Calculated properties

| compound | space group | theory | result |
|---|---|---|---|
| Ca₆Ag₅Al | Immm | DFT (r2SCAN) | mean Bader basin volume (Ca) 15.1 Å³; mean Bader basin volume (Ag) 34.9 Å³; mean Bader basin volume (Al) 36.5 Å³ |
| In7Sb | Fm-3m | DFT (r2SCAN) | states at the Fermi level 0.41 per eV per atom |
| Sc2V4Zn3C3 | C2/c | DFT (r2SCAN) | formation energy -0.6 eV per atom |
| K₂PuCl₆ | P1̄ | r2SCAN+rVV10 shifted to the HSE06 gap | refractive index at 589 nm (along a) 1.74; refractive index at 589 nm (nearly perpendicular to the ac plane) 1.74; refractive index at 589 nm (at 29° from c) 1.79 |
| Sc4CS2 | Cmmm | DFT (r2SCAN) | mean interband ε2 from 800 to 2500 nm 17 |
| Zr₆RuGe₂ | P6̄2m | DFT (r2SCAN) | width of hyperbolic range 0.00 eV; mean interband ε2 from 800 to 2500 nm 45 |
| YTiNbO₆ | P3̄1c | r2SCAN shifted to the HSE06 gap | refractive index at long wavelengths 2.14; electronic permittivity 4.57; refractive index at 589 nm 2.20; birefringence at long wavelengths 0.135; birefringence at 589 nm 0.150; Abbe number 27 |
| Mg2Ta2Ir3 | R-3m | DFT (r2SCAN) | states at Fermi level with spin-orbit coupling 0.32 per eV per atom; cohesive energy with spin-orbit coupling 5.94 eV/atom |
| CuGa₂(SeO₃)₄ | P2₁/c | r2SCAN+rVV10 | elastic constant (C11) 44.2 GPa; elastic constant (C12) 13.8 GPa; elastic constant (C13) 15.3 GPa; elastic constant (C22) 79.5 GPa; elastic constant (C23) 23.5 GPa; elastic constant (C33) 52.6 GPa |
| PbCeV2O8 | I-4m2 | hybrid DFT (HSE06) | theoretical band gap 1.7 eV |
| Ca₃NiSi₃ | C2/m | DFT (r2SCAN) | plasma frequency 3.07 eV; rms Fermi velocity 4.27 ×10⁵ m/s; resistivity times mean free path 23.8 ×10⁻¹⁶ Ω m²; lowest plasma frequency 1.99 eV; highest plasma frequency 4.04 eV; resistivity times mean free path along best axis 14.3 ×10⁻¹⁶ Ω m² |
| manganous pyrophosphate (Mn₂P₂O₇) | P2₁/c | r2SCAN+U | bulk over shear modulus 2.16; longitudinal sound speed 7.09 km/s; transverse sound speed 3.79 km/s; mean sound speed 4.23 km/s; Debye temperature 559 K; minimum lattice thermal conductivity 1.6 W/(m K) |